DFT results

crystal, space group, case, theory, remark, result
Co5Cu2Al7 intermetallic, #123, -, DFT (PBEsol), -, N(E) within ~0.4 eV of EF 0.422 states/eV per atom
SbTl3, #221, -, r2SCAN+SOC, -, N(E) within ~0.4 eV of EF 0.459 states/eV per atom
Pt2Si3, P-4c2, -, SCAN+rVV10, -, N(E) within ~0.4 eV of EF 0.374 states/eV per atom
W2Se3I2Br2, P1, -, r2SCAN+rVV10, -, N(E) within ~0.4 eV of EF 0.512 states/eV per atom
Ag2AuBa3Mg6Pt3, #42, +1.5% biaxial strain in the (010) plane, DFT (r2SCAN), "doubtful: the average over energy may be far from the value at the Fermi level itself, and can even change the other way", N(E) within ~0.4 eV of EF 0.421 states/eV per atom
Ba3Ge3Pb2SbSr3, #5, -, WC, -, N(E) within ~0.4 eV of EF 0.512 states/eV per atom
Ni3PdPt4Pb4 intermetallic, #107, +1.5% biaxial strain in the (100) plane, DFT (PBEsol), -, N(E) within ~0.4 eV of EF 0.765 states/eV per atom; energy relative to the unstrained structure 1.759 meV atom⁻¹; average in-plane stress (σxx + σyy)/2 (tensile > 0) 0.946 GPa
W4Te7S, Pm, -1.5% biaxial strain in the (001) plane, r2SCAN+D3(BJ), -, N(E) within ~0.4 eV of EF 0.215 states/eV per atom; energy relative to the unstrained structure 6.505 meV atom⁻¹; average in-plane stress (σxx + σyy)/2 (tensile > 0) -2.936 GPa
CCd3Mn9N2, #164, -, DFT (r2SCAN), -, N(E) within ~0.4 eV of EF 0.346 states/eV per atom; spin polarisation of the electronic states near the Fermi level -46.63 %; highest spin magnetic moment among all atomic sites 3.412 μB
monoclinic Nb12O29, -, -, vdW-DF3-opt2, -, N(E) within ~0.4 eV of EF 0.177 states/eV per atom
Ti4InAs3, P63/mmc, -, DFT (r2SCAN), -, N(E) within ~0.4 eV of EF 0.647 states/eV per atom
Nb4O5, P42/nmc, +1.2% biaxial strain in the (100) plane, DFT (PBEsol), -, N(E) within ~0.4 eV of EF 0.334 states/eV per atom; energy relative to the unstrained structure 4.014 meV atom⁻¹; average in-plane stress (σxx + σyy)/2 (tensile > 0) 4.756 GPa